We ran r2SCAN on the (10-10) surface plane of ordered Ta0.5Nb0.5N (space group P-62m, hexagonal) (thickness t = 5.9 Å) and found that its surface energy is 3.25 J/m².
We ran HSE06 on the (110) surface plane of Pd5Zn4Al (space group P4/mmm, tetragonal) (thickness t = 8.8 Å) (remark: doubtful: it includes the strain energy of another functional's geometry) and found that its surface energy is 1.21 J/m².